Computed values

amorphous In-Ga-Zn oxide (In:Ga:Zn = 1:1:2), O atom (neighbours Ga at 1.83 Å (which has 4 O), Zn at 2.16 Å (5 O), Zn at 2.18 Å (5 O), In at 2.19 Å (5 O); 3.35 Å from the defect) at an O vacancy (charge +2; the missing O was bonded to 2 In and 2 Zn; nearest metals Zn at 1.7 Å, In at 2.6 Å, Ga at 3.0 Å, Zn at 3.1 Å and Zn at 3.2 Å) by LAK with a full core hole on r2SCAN geometries (remark: such values missed their lab check; a learned potential made the glass; includes a lasting rearrangement of the glass) -> O K-edge absorption onset shift relative to the same atom without the defect -0.42 eV, O K-edge XAS centroid shift vs. the same atom in the defect-free structure 0.09 eV
non-crystalline In2O3, O atom (neighbours In at 2.08 Å (which has 4 O), In at 2.19 Å (4 O), In at 2.24 Å (5 O), In at 2.29 Å (7 O); 2.55 Å from the defect) at an O vacancy (charge 0; the missing O was bonded to 3 In; nearest metals In at 1.8 Å, In at 1.8 Å, In at 2.5 Å, In at 3.4 Å and In at 3.7 Å) by LAK with a full core hole on r2SCAN geometries (remark: such values missed their lab check; a learned potential made the glass) -> O K-edge absorption onset shift relative to the same atom without the defect -0.70 eV, O K-edge XAS centroid shift vs. the same atom in the defect-free structure -0.17 eV
amorphous InGaZnO4 with a low mass density of 4.75 g cm⁻³, O atom (of those within 4 Å) whose 1s level changes most at an O vacancy (charge 0) by r2SCAN with a full core hole (remark: such values missed their lab check; a learned potential made the glass; some sites aren't minima in HSE06; some sites include a lasting rearrangement of the glass) -> average defect-induced shift in the oxygen K-edge absorption onset over 15 sites, each referenced to the same atom without the defect -0.34 eV, displacement of the oxygen K-edge absorption threshold energy from the same atom's defect-free value, minimum over 15 sites -1.09 eV, O K-edge absorption onset shift relative to the same atom without the defect, maximum over 15 sites 0.25 eV, 1σ spread in the O K-edge onset shift across 15 sites 0.40 eV, O K-edge XAS onset shift vs. the same atom without the defect (mean of the 3 sites with 2 In and 1 Ga nearest neighbors) -0.25 eV, shift of the onset of the O K-edge absorption (relative to the same atom without the defect, mean over the 4 sites where it's bonded to 1 In, 1 Ga and 1 Zn) -0.53 eV
a-InGaO (In:Ga = 1:1), O atom (neighbours In at 2.16 Å (which has 6 O), In at 2.16 Å (6 O), In at 2.22 Å (5 O), In at 2.32 Å (4 O); 3.7 Å from the defect) at an O vacancy (charge 0; the missing O was bonded to 4 In; nearest metals In at 1.7 Å, In at 2.1 Å, In at 2.5 Å, In at 2.6 Å and Ga at 3.8 Å) by LAK with a full core hole on r2SCAN geometries (remark: such values missed their lab check; a learned potential made the glass; includes a lasting rearrangement of the glass) -> O K-edge absorption onset shift relative to the same atom without the defect 0.06 eV, O K-edge XAS centroid shift vs. the same atom in the defect-free structure 0.03 eV
amorphous In-Ga-Zn oxide (In:Ga:Zn = 3:1:1), O atom (of a hydroxyl; neighbours Zn at 1.99 Å (which has 4 O), In at 2.13 Å (5 O), Zn at 2.41 Å (5 O); H at 1.000 Å; 1.0 Å from the defect) at interstitial H (charge +1; as a hydroxyl; nearest metals Zn at 2.4 Å, Zn at 2.4 Å, In at 2.6 Å, Zn at 2.8 Å and Zn at 2.9 Å) by LAK with a full core hole on r2SCAN geometries (remark: such values missed their lab check; a learned potential made the glass) -> O K-edge absorption onset shift relative to the same atom without the defect 1.80 eV, O K-edge XAS centroid shift vs. the same atom in the defect-free structure 1.11 eV
amorphous multicomponent oxide with In, Ga and Zn cations in a mole ratio of 1:3:2, O atom (neighbours Ga at 1.89 Å (which has 3 O), Zn at 1.98 Å (4 O), Zn at 2.06 Å (5 O), Zn at 2.08 Å (5 O); 2.72 Å from the defect) at an O vacancy (charge 0; the missing O was bonded to 3 Ga; nearest metals Ga at 1.4 Å, Ga at 1.6 Å, Ga at 3.3 Å, Zn at 3.3 Å and Zn at 3.3 Å) by r2SCAN with half a core hole (remark: such values missed their lab check; a learned potential made the glass) -> O K-edge absorption onset shift relative to the same atom without the defect -0.39 eV, O K-edge XAS centroid shift vs. the same atom in the defect-free structure 0.01 eV
amorphous multicomponent oxide with In, Ga and Zn cations in a mole ratio of 2:1:1, O atom (neighbours Zn at 1.89 Å (which has 4 O), Zn at 1.96 Å (4 O), In at 2.09 Å (5 O), Zn at 2.19 Å (5 O); 2.5 Å from the defect) at an O vacancy (charge +2; the missing O was bonded to 3 In and 1 Zn; nearest metals In at 2.1 Å, In at 2.4 Å, Zn at 2.5 Å, In at 2.8 Å and Zn at 3.1 Å) by r2SCAN with a full core hole (remark: such values missed their lab check; a learned potential made the glass; includes a lasting rearrangement of the glass) -> O K-edge absorption onset shift relative to the same atom without the defect -0.29 eV, O K-edge XAS centroid shift vs. the same atom in the defect-free structure 0.28 eV
a-InZnO (In:Zn = 1:1), O atom (of a hydroxyl; neighbours In at 2.15 Å (which has 6 O), In at 2.18 Å (6 O), In at 2.54 Å (6 O); H at 0.993 Å; 0.99 Å from the defect) at interstitial H (charge +1; as a hydroxyl; nearest metals In at 2.6 Å, Zn at 2.6 Å, In at 2.7 Å, In at 2.9 Å and In at 3.0 Å) by r2SCAN with half a core hole (remark: such values missed their lab check; a learned potential made the glass; includes a lasting rearrangement of the glass) -> O K-edge absorption onset shift relative to the same atom without the defect 1.99 eV, O K-edge XAS centroid shift vs. the same atom in the defect-free structure 2.10 eV
amorphous multicomponent oxide with In, Ga and Zn cations in a mole ratio of 3:1:2, O atom (neighbours Ga at 1.83 Å (which has 4 O), Ga at 2.02 Å (4 O), Zn at 2.12 Å (4 O), In at 2.14 Å (5 O); 1.69 Å from the defect) at an O vacancy (charge +2; the missing O was bonded to 1 In, 1 Ga and 2 Zn; nearest metals Ga at 1.9 Å, In at 2.4 Å, Zn at 2.4 Å, Zn at 2.9 Å and Zn at 3.0 Å) by r2SCAN with half a core hole (remark: such values missed their lab check; a learned potential made the glass; includes a lasting rearrangement of the glass) -> O K-edge absorption onset shift relative to the same atom without the defect 0.52 eV, O K-edge XAS centroid shift vs. the same atom in the defect-free structure 0.43 eV
non-crystalline Ga2O3, O atom (of a hydroxyl; neighbours Ga at 1.84 Å (which has 4 O), Ga at 1.87 Å (5 O); H at 1.006 Å; 1.01 Å from the defect) at interstitial H (charge +1; as a hydroxyl; nearest metals Ga at 2.3 Å, Ga at 2.4 Å, Ga at 2.4 Å, Ga at 2.8 Å and Ga at 3.0 Å) by r2SCAN with a full core hole (remark: such values missed their lab check; a learned potential made the glass) -> O K-edge absorption onset shift relative to the same atom without the defect 2.36 eV, O K-edge XAS centroid shift vs. the same atom in the defect-free structure 1.26 eV
amorphous multicomponent oxide with In, Ga and Zn cations in a mole ratio of 1:3:6, O atom (of a hydroxyl; neighbours Zn at 1.97 Å (which has 4 O), In at 2.14 Å (5 O); H at 0.970 Å; 0.97 Å from the defect) at interstitial H (charge +1; as a hydroxyl; nearest metals Zn at 2.5 Å, Zn at 2.5 Å, In at 2.7 Å, Ga at 2.9 Å and Zn at 3.0 Å) by LAK with a full core hole on r2SCAN geometries (remark: such values missed their lab check; a learned potential made the glass; the structure isn't a minimum in HSE06) -> O K-edge absorption onset shift relative to the same atom without the defect 2.10 eV, O K-edge XAS centroid shift vs. the same atom in the defect-free structure 0.87 eV
amorphous multicomponent oxide with In, Ga and Zn cations in a mole ratio of 4:1:1, O atom (neighbours In at 2.10 Å (which has 6 O), In at 2.11 Å (5 O), Zn at 2.14 Å (4 O), In at 2.18 Å (4 O); 2.7 Å from the defect) at an O vacancy (charge 0; the missing O was bonded to 3 In and 1 Zn; nearest metals Zn at 1.9 Å, In at 2.0 Å, In at 2.1 Å, In at 2.3 Å and In at 3.7 Å) by r2SCAN with half a core hole (remark: such values missed their lab check; a learned potential made the glass; it may ionize in a larger cell) -> O K-edge absorption onset shift relative to the same atom without the defect -0.87 eV, O K-edge XAS centroid shift vs. the same atom in the defect-free structure -0.16 eV